Calculated properties

| compound | space group | functional | heat of formation [eV atom⁻¹] |
|---|---|---|---|
| TiCoIrSi | F-43m | r2SCAN | -0.79 |
| Sc5Co2PdIn2 | P4/mbm | r2SCAN | -0.45 |
| HoWO4Cl | C2/m | r2SCAN | -2.86 |
| Y2CrIr3 | R-3m | r2SCAN | -0.74 |
| CrRhPt2 | P4/mmm | r2SCAN | -0.29 |
| KMgNpTe3 | P21/m | r²SCAN+rVV10 | -1.25 |
| LaSc4Cu5 | P4/mmm | r2SCAN | -0.23 |
| MnPd9Zn2 | P4/mmm | r2SCAN | -0.33 |